DFT results

Formula	System	Method	Remark	Quadrupole coupling C_Q of ¹⁷O [MHz]	Field-gradient asymmetry η
amorphous phase of In-Ga-Zn-O with 10:1:1 cation stoichiometry	O atom (neighbours In at 2.11 Å (which has 4 O), In at 2.19 Å (6 O), In at 2.20 Å (5 O); 3.16 Å from the defect) at an O vacancy holding one H (charge -1; as H on metal; the missing O was bonded to 3 In; nearest metals In at 2.1 Å, In at 2.2 Å, In at 2.4 Å, Ga at 2.9 Å and In at 3.5 Å)	r2SCAN	such values missed their lab check; a learned potential made the glass; it may ionize in a larger cell; metals trap two of the electrons, and in HSE06 such forms are almost never as stable as charge +1; includes a lasting rearrangement of the glass	3.64	0.20